DFT results

Ca3Ag9Al2 (space group Immm, #71) | r2SCAN | average Bader charge of Ca 1.43 e | average Bader charge of Ag -0.65 e | average Bader charge of Al 0.78 e
Tl5PuSe4 (space group C2/m) | r2SCAN+rVV10 | average Bader charge of Tl 0.46 e | average Bader charge of Pu 1.72 e | average Bader charge of Se -1.00 e
Ni2HfSe3 (space group P21/m, #11) | r2SCAN+rVV10 | average Bader charge of Ni 0.15 e | average Bader charge of Hf 1.88 e | average Bader charge of Se -0.72 e
SrYAu2Ga2 (space group P-3m1, #164) | r2SCAN | average Bader charge of Sr 1.44 e | average Bader charge of Y 1.74 e | average Bader charge of Au -1.46 e | average Bader charge of Ga -0.14 e
Li2RuO4 (space group P4122, #91) | r2SCAN | average Bader charge of Li 0.90 e | average Bader charge of Ru 2.23 e | average Bader charge of O -1.01 e
La2Pd15Au2 (space group R-3m) | r2SCAN | average Bader charge of La 1.74 e | average Bader charge of Pd -0.21 e | average Bader charge of Au -0.20 e
BaMo6S8 (space group R-3) | r2SCAN | average Bader charge of Ba 1.54 e | average Bader charge of Mo 1.03 e | average Bader charge of S -0.97 e
VRh5Ir6 (space group Immm, #71) | r2SCAN | average Bader charge of V 1.37 e | average Bader charge of Rh 0.04 e | average Bader charge of Ir -0.26 e
cattiite (Mg3(PO4)2·22H2O) | r2SCAN+rVV10 | average Bader charge of Mg 1.78 e | average Bader charge of H 0.64 e | average Bader charge of P 3.86 e | average Bader charge of O -1.37 e
BiSc3N2 (space group P63/mmc, #194) | r2SCAN | average Bader charge of Bi -0.98 e | average Bader charge of Sc 1.66 e | average Bader charge of N -2.00 e
Cs2PuF6 (space group P-3m1, #164) | r2SCAN+U | average Bader charge of Cs 0.93 e | average Bader charge of Pu 2.70 e | average Bader charge of F -0.76 e
RhIn5 (space group I4/mcm, #140) | r2SCAN | average Bader charge of Rh -0.91 e | average Bader charge of In 0.18 e
MgCu9Sb2 (space group R-3m, #166) | r2SCAN | average Bader charge of Mg 1.62 e | average Bader charge of Cu -0.18 e | average Bader charge of Sb -0.02 e
Sr2Mg3Zn4Al (space group P-4m2, #115) | r2SCAN | average Bader charge of Sr 1.33 e | average Bader charge of Mg 1.27 e | average Bader charge of Zn -1.62 e | average Bader charge of Al 0.01 e
DyFe4Al8 (space group I4/mmm, #139) | r2SCAN | average Bader charge of Dy 1.42 e | average Bader charge of Fe -1.93 e | average Bader charge of Al 0.79 e
Ga5Sn2 (space group C2/m, #12) | r2SCAN | average Bader charge of Ga -0.04 e | average Bader charge of Sn 0.11 e